At the r2SCAN+D3(BJ)-ATM level, a neutral V$_{Zn}$ center in Cd$_{3}$ZnO$_{4}$ [Cmmm] (32 atoms per supercell, pure elements as reference) (remark: doubtful: it includes the strain energy of another functional's geometry) shows a formation energy of 4.64 eV.
At the DFT-PBEsol level, a neutral V$_{Pd}$ center (8-fold site) in Ti$_{3}$Pd$_{4}$ [R-3] (Ti-rich limit, 28-atom supercell) shows a formation energy of 0.57 eV.
At the DFT-PBEsol level, a neutral K vacancy (site 1 of 2) in KSe [P-62m] (36-atom cell, K-rich) shows a formation energy of 2.66 eV.
At the DFT-PBEsol level, a neutral V$_{H}$ center in heterogenite (HCoO$_{2}$) [R-3m] (64 atoms per supercell, pure elements as reference) (remark: doubtful: the cell's symmetry or starting geometry may have kept it from a lower structure) shows a formation energy of 1.52 eV.